Calculated properties

HSE06 run on AgSbP2Se6 (P-31c, no. 163) finished: calculated band-gap energy = 1.80 eV
r2SCAN run on NaKSO4 (I-4, no. 82) finished: calculated band-gap energy = 5.76 eV
r²SCAN+rVV10 run on CuMg4O5 (C2/m) finished: calculated band-gap energy = 0.97 eV
r2SCAN run on Ti2SBr2 (C2/m) finished: calculated band-gap energy = 0.56 eV
r²SCANh run on YIn(AsO4)2 (I-4m2) finished: calculated band-gap energy = 4.37 eV
HSE06 run on K2SbAs3Te2 (P-1, no. 2) finished: calculated band-gap energy = 1.47 eV
HSE06 run on AgCs3Te2 (R-3c, no. 167) finished: calculated band-gap energy = 2.71 eV
HSE06 run on Cd3KCs2As3 (P63/mcm, no. 193) finished: calculated band-gap energy = 0.53 eV
r²SCAN+rVV10 run on CsAg2Br3 (Cmcm) finished: calculated band-gap energy = 2.51 eV
r2SCAN run on Li6LuP3 (P-3m1) finished: calculated band-gap energy = 0.17 eV
r2SCAN run on NiNpB4 (I4/mmm, no. 139) finished: calculated band-gap energy = 0.00 eV
PBE run on Fe2HfSi2 (Pbcm, no. 57), nonmagnetic calculation finished: calculated band-gap energy = 0.00 eV
PBE run on Be2Ir3Lu (P6/mmm, no. 191) finished: calculated band-gap energy = 0.00 eV
DD-r²SCANH with spin-orbit coupling run on Ca7Se6Cl2 (Fm-3m, no. 225) finished: calculated band-gap energy = 3.17 eV
r2SCAN run on Cu2Sb-type ZnMnSb (P4/nmm, no. 129) finished: calculated band-gap energy = 0.00 eV
r²SCANh run on SrTi(BO3)2 (R-3) finished: calculated band-gap energy = 4.48 eV
PBEsol run on Pd2LiH2 (P-3m1, no. 164) finished: calculated band-gap energy = 0.00 eV
HSE06+D3 run on BaGeOTeSe (P212121, no. 19) finished: calculated band-gap energy = 3.18 eV
r2SCAN run on EuSF (P4/nmm, no. 129) finished: calculated band-gap energy = 0.00 eV
HSE06 run on LaLiB2O5 (C2221, no. 20) finished: calculated band-gap energy = 6.88 eV
HSE06 run on Zn2Cd2RbSb3 (P63/mmc, no. 194) finished: calculated band-gap energy = 0.47 eV
HSE06 run on Mg4Co2GeO8 (I4/mmm) finished: calculated band-gap energy = 4.37 eV
r²SCAN+rVV10 run on MoF4 (Fddd, no. 70) finished: calculated band-gap energy = 1.91 eV
HSE06 run on Tl2PdF4 (P4/mmm) finished: calculated band-gap energy = 3.16 eV
r²SCAN+U run on Fe3KO5 (C2/m, no. 12) finished: calculated band-gap energy = 2.45 eV
HSEsol run on Cd3LiKS4 (R3m, no. 160) finished: calculated band-gap energy = 2.42 eV
HSE06 run on Ba3Ho4O9 (R3) (remark: 4f levels left out) finished: calculated band-gap energy = 5.15 eV
r²SCAN+U run on sarcopside Fe3(PO4)2 (P21/c) finished: calculated band-gap energy = 3.22 eV
HSE06 run on Ba2OSe (R-3m, no. 166) finished: calculated band-gap energy = 2.60 eV
r2SCAN run on Ga11RbO17 (P63/mmc, no. 194) finished: calculated band-gap energy = 3.30 eV
r2SCAN run on Al2Y6As7 (R-3, no. 148) finished: calculated band-gap energy = 0.00 eV
DD-r²SCANH with spin-orbit coupling run on LaLiS2 (P3m1, no. 156) finished: calculated band-gap energy = 4.48 eV